r2SCAN on HSE06 geometries gives the (C_Al–Cl_O) defect complex in corundum (aluminium oxide) (spin-1/2 center with charge +1 and roughly C1 symmetry) a N↑ − N↓ summed over all Al atoms of 0.04 electrons, a N↑ − N↓ summed over all C atoms of 0.70 electrons, a N↑ − N↓ summed over all Cl atoms of 0.05 electrons and a N↑ − N↓ summed over all O atoms of 0.21 electrons.
r2SCAN on HSE06 geometries gives the (Li_Al–Li_Al) defect complex in w-aluminium nitride (spin-1/2 center with charge -1 and roughly C1 symmetry) (remark: the ground state is unsure) a N↑ − N↓ summed over all Al atoms of 0.04 electrons, a N↑ − N↓ summed over all Li atoms of 0.05 electrons and a N↑ − N↓ summed over all N atoms of 0.91 electrons.